Computed values

| crystal | system | functional | remark | passivation reaction energy (negative if exothermic) exchanging atoms with orthorhombic S8 and H2 molecules (Fermi level at mid-gap of Si0.75Ge0.25) [eV] | reaction energy of passivation by H2S with 1/2 H2 released (negative if exothermic), EF at mid-gap of Si0.75Ge0.25 [eV] |
|---|---|---|---|---|---|
| Si dangling bond (backed by three O) with added SH near the interface of SiO2 on Si0.75Ge0.25(001) strained to Si | within non-crystalline SiO2, 3.6 Å from interface no. 2 | HSE06 | one site in one model; the site was built around H, so may be tight; a lower structure may be missing; its depth differs with its charge; not checked against measurements | -2.64 | -2.22 |